{"formula": "the reaction Ti(CH3)Cl3(g) + 7 SiH3Cl(g) → TiSi2(s) + 5 SiCl2(g) + 10 H2(g) + CH4(g)", "xc": "rev-vdW-DF2", "remark": "this method missed its lab check, putting depositions too far uphill", "E_elec(products) − E_elec(reactants) [eV]": 5.15, "Gibbs reaction energy at 200 °C, all gases at 1 bar each [eV]": 0.20, "Gibbs reaction energy at 300 °C, all gases at 1 bar each [eV]": -0.73, "Gibbs reaction energy at 400 °C, all gases at 1 bar each [eV]": -1.67}
{"formula": "reaction MoO2I2(g) → Mo(s) + I2(g) + O2(g)", "xc": "RPBE//rev-vdW-DF2", "remark": "this method missed its lab check, putting depositions too far uphill", "E_elec(products) − E_elec(reactants) [eV]": 5.62, "Gibbs reaction energy at 200 °C, all gases at 1 bar each [eV]": 5.03, "Gibbs reaction energy at 300 °C, all gases at 1 bar each [eV]": 4.91, "Gibbs reaction energy at 400 °C, all gases at 1 bar each [eV]": 4.80}
{"formula": "reaction RhCp(CO)2(g) + 1/2 CH3OH(g) → Rh(s) + CpH(g) + 1/2 HCHO(g) + 2 CO(g)", "xc": "optB88-vdW//rev-vdW-DF2", "remark": "this method missed its lab check, putting depositions too far uphill", "E_elec(products) − E_elec(reactants) [eV]": 1.82, "Gibbs reaction energy at 200 °C, all gases at 1 bar each [eV]": 0.30, "Gibbs reaction energy at 300 °C, all gases at 1 bar each [eV]": 0.02, "Gibbs reaction energy at 400 °C, all gases at 1 bar each [eV]": -0.26}
{"formula": "reaction Ti(N(CH3)2)3Cp(g) + 33/8 SiH2Cl2(g) → TiSi(s) + 2 SiHCl3(g) + 3 CH3NCH2(g) + 9/8 SiCl2(g) + 5/2 C2H4(g) + 17/8 H2(g)", "xc": "RPBE//rev-vdW-DF2", "remark": "this method missed its lab check, putting depositions too far uphill", "E_elec(products) − E_elec(reactants) [eV]": 4.21, "Gibbs reaction energy at 200 °C, all gases at 1 bar each [eV]": -0.13, "Gibbs reaction energy at 300 °C, all gases at 1 bar each [eV]": -0.96, "Gibbs reaction energy at 400 °C, all gases at 1 bar each [eV]": -1.79}
{"formula": "reaction Ni(iPr-amd)2(g) + Al(CH3)3(g) → NiAl(s) + HiPr-amd(g) + CH3CHCH2(g) + 5/3 CH3CCH(g) + CH3CN(g) + HCN(g) + 25/6 H2(g)", "case": "HiPr-amd: N,N'-diisopropylacetamidine, iPr-amd: N,N'-diisopropylacetamidinate", "xc": "optB88-vdW//rev-vdW-DF2", "remark": "this method missed its lab check, putting depositions too far uphill", "E_elec(products) − E_elec(reactants) [eV]": 5.97, "Gibbs reaction energy at 200 °C, all gases at 1 bar each [eV]": -0.53, "Gibbs reaction energy at 300 °C, all gases at 1 bar each [eV]": -1.65, "Gibbs reaction energy at 400 °C, all gases at 1 bar each [eV]": -2.77}
{"formula": "reaction Ni(EtCp)2(g) + 5/2 (CH3)3CNH2(g) → Ni(s) + 43/4 C2H4(g) + 5/2 HCN(g)", "xc": "optB88-vdW//rev-vdW-DF2", "remark": "this method missed its lab check, putting depositions too far uphill", "E_elec(products) − E_elec(reactants) [eV]": 11.08, "Gibbs reaction energy at 200 °C, all gases at 1 bar each [eV]": 2.50, "Gibbs reaction energy at 300 °C, all gases at 1 bar each [eV]": 0.93, "Gibbs reaction energy at 400 °C, all gases at 1 bar each [eV]": -0.63}
{"formula": "reaction Ti(N(CH3)2)3Cp(g) + 4 Al(CH3)3(g) + 9/2 H2(g) → Al3Ti(s) + AlCp(g) + 3 HCN(g) + 15 CH4(g)", "xc": "rev-vdW-DF2", "remark": "this method missed its lab check, putting depositions too far uphill", "E_elec(products) − E_elec(reactants) [eV]": -2.66, "Gibbs reaction energy at 200 °C, all gases at 1 bar each [eV]": -7.62, "Gibbs reaction energy at 300 °C, all gases at 1 bar each [eV]": -8.69, "Gibbs reaction energy at 400 °C, all gases at 1 bar each [eV]": -9.71}
{"formula": "reaction Cu(acac)2(g) + 3 Al(C2H5)3(g) → CuAl(s) + 2 Al(C2H5)2(acac)(g) + 5 C2H4(g) + 5/2 H2(g)", "case": "acac: acetylacetonate", "xc": "RPBE//rev-vdW-DF2", "remark": "this method missed its lab check, putting depositions too far uphill", "E_elec(products) − E_elec(reactants) [eV]": -1.15, "Gibbs reaction energy at 200 °C, all gases at 1 bar each [eV]": -4.92, "Gibbs reaction energy at 300 °C, all gases at 1 bar each [eV]": -5.57, "Gibbs reaction energy at 400 °C, all gases at 1 bar each [eV]": -6.21}
{"formula": "reaction Cu(acac)2(g) + 15 H2O2(g) → Cu(s) + 2 CH2CO(g) + 6 CO2(g) + 20 H2O(g)", "case": "acac: acetylacetonate", "xc": "optB88-vdW//rev-vdW-DF2", "remark": "this method missed its lab check, putting depositions too far uphill", "E_elec(products) − E_elec(reactants) [eV]": -43.66, "Gibbs reaction energy at 200 °C, all gases at 1 bar each [eV]": -52.26, "Gibbs reaction energy at 300 °C, all gases at 1 bar each [eV]": -53.93, "Gibbs reaction energy at 400 °C, all gases at 1 bar each [eV]": -55.56}
{"formula": "reaction Ru(EtCp)2(g) + Al(C2H5)3(g) → RuAl(s) + 7/2 CH3CCH(g) + 19/4 C2H4(g)", "xc": "optB88-vdW//rev-vdW-DF2", "remark": "this method missed its lab check, putting depositions too far uphill", "E_elec(products) − E_elec(reactants) [eV]": 8.08, "Gibbs reaction energy at 200 °C, all gases at 1 bar each [eV]": 2.55, "Gibbs reaction energy at 300 °C, all gases at 1 bar each [eV]": 1.52, "Gibbs reaction energy at 400 °C, all gases at 1 bar each [eV]": 0.49}
{"formula": "reaction MoH2Cp2(g) + 4 SiHCl3(g) → MoSi2(s) + 2 SiCl4(g) + 5 C2H2(g) + H2(g) + 4 HCl(g)", "xc": "optB88-vdW//rev-vdW-DF2", "remark": "this method missed its lab check, putting depositions too far uphill", "E_elec(products) − E_elec(reactants) [eV]": 12.46, "Gibbs reaction energy at 200 °C, all gases at 1 bar each [eV]": 6.99, "Gibbs reaction energy at 300 °C, all gases at 1 bar each [eV]": 5.97, "Gibbs reaction energy at 400 °C, all gases at 1 bar each [eV]": 4.94}
{"formula": "reaction 2 Ni(EtCp)2(g) + 3 Al(CH3)3(g) + 5/2 H2(g) → Ni2Al3(s) + 4 cyclo[C(CHCH3)CHCHCHCH](g) + 9 CH4(g)", "xc": "optB88-vdW//rev-vdW-DF2", "remark": "this method missed its lab check, putting depositions too far uphill", "E_elec(products) − E_elec(reactants) [eV]": -5.95, "Gibbs reaction energy at 200 °C, all gases at 1 bar each [eV]": -8.50, "Gibbs reaction energy at 300 °C, all gases at 1 bar each [eV]": -9.07, "Gibbs reaction energy at 400 °C, all gases at 1 bar each [eV]": -9.61}